DFT results

r²SCAN+rVV10 run on 6-atom Ni cluster on the Cu(111) surface, lowest-energy 3D or upright configuration finished: d_min(Ni-Ni) in the cluster = 2.32 Å, nearest-neighbor distance to a surface Cu atom = 2.34 Å, Bader net charge on the supported cluster (positive = electron-deficient) = 0.10 e, net Hirshfeld spin moment of the cluster = 5.5 Bohr magnetons, energy to detach the cluster from the support with its shape held frozen (positive if bound) = 9.53 eV
r²SCAN+rVV10//rev-vdW-DF2 run on dissociation of adsorbed Al(CH3CH(CH2)CH3)Br into adsorbed Al(CH3CH(CH2)CH3) and adsorbed Br on the Al-terminated Al3Ta(110) surface (remark: this method puts whole depositions too far uphill) finished: reaction energy at infinite separation of the adsorbed species = 0.44 eV
r²SCAN on r²SCAN+rVV10 geometries run on fluorinated m-HfO2(-111) at a coverage of 18.3 F atoms nm⁻², O atom (bonded to Ru, and to Hf of the surface) of intact adsorbed RuO4, θ = 0.76 nm⁻² (remark: the surface is metastable, as it has a lower form; a bond of the surface opens) finished: net Bader charge of the oxygen atom in the ground state = -0.74 e
r²SCAN+rVV10 run on unpassivated Mo(110) surface, reaction BCl3 → BCl2* + Cl* (dissociative adsorption), surface supercell of 1.12 nm² finished: difference in zero-point energy between the transition state and the adsorbed state = -0.02 eV, ΔZPE of the transition state relative to the separated reactants = -0.03 eV, change in the pre-reaction adsorption energy on including ZPE = -0.01 eV, zero-point energy correction to the reaction energy from the separated reactants to the product = -0.03 eV